DFT results

At the DFT (PBEsol) level, the (100) CuIn<sub>2</sub>AsS<sub>2</sub> surface (I-4m2) (slab thickness = 4.1 Å) shows an ionization potential (IP) of 5.05 eV.
According to PET-OMat-S (machine-learned potential), the (11-20) PtPd<sub>2</sub>Au surface (C2/m) (slab thickness = 5.6 Å) has an E<sub>surf</sub> of 1.50 J/m².
At the HSE06 hybrid DFT level, the (11-20) surface of Na4CdAs2 (R-3m) (12.8 Å film) shows an E<sub>surf</sub> of 0.36 J/m².
At the DFT (PBEsol) level, ordered AcLa<sub>2</sub>O<sub>4</sub>I<sub>0.5</sub>Br<sub>0.5</sub> (I4/mmm) shows a theoretical electronic band gap of 2.76 eV.
At the r2SCAN meta-GGA level, AuCuGe<sub>4</sub>P<sub>4</sub> (P2/c) shows a mass per unit volume of 6.002 g/cc, a nearest-neighbor distance averaged over all atoms of 2.329 Å, a lattice parameter a of 6.529 Å, a cell length b of 3.770 Å, a cell length c of 16.42 Å and a lattice parameter β (conventional cell) of 112.5 °.
At the r2SCAN+rVV10 level, SrVZnF<sub>6</sub> (P312) shows a largest single-site spin moment (m<sub>max</sub>) of 2.432 Bohr magnetons.
According to HISS, the (11-20) surface of BaCuBi (P-6m2) (11.6 Å film) has an ionization potential (IP) of 3.61 eV.
According to r2SCAN+rVV10, a Cd dopant on an In site (CdIn) in Ni<sub>3</sub>AuInBi (P3m1) (substitution level 1/6) has a substitution energy of 0.26 eV.